DFT results

Compound & Space group & Case & Theory & Remark & Result \\
\hline
tetragonal Ta7Mo & P4/mmm, tetragonal & -1% biaxial strain parallel to (001) & r2SCAN & doubtful & energy relative to the unstrained cell 2.866 meV/atom \\
monoclinic Cd4HgS4Te & Cm, monoclinic & +1.6% (001) biaxial strain, out-of-plane dimension fixed & PBEsol & doubtful: two programs disagree under PBEsol & energy relative to the unstrained cell 4.437 meV/atom \\
cubic LiBa4Ta3O12 & Im-3m, cubic & - & GW (G₀W₀@r²SCAN) & - & calculated smallest direct gap 4.795 eV; median energy of the optical transitions 10.43 eV \\
tetragonal NbSnAs & P4/nmm, tetragonal & - & SevenNet-l3i5 (machine-learned potential) & - & shear modulus (Hill average) 34.25 GPa; Young's modulus (Hill average) 94.33 GPa; elastic constant C11 186.2 GPa; elastic constant C12 155.2 GPa; elastic constant C13 64.10 GPa; elastic constant C33 218.9 GPa \\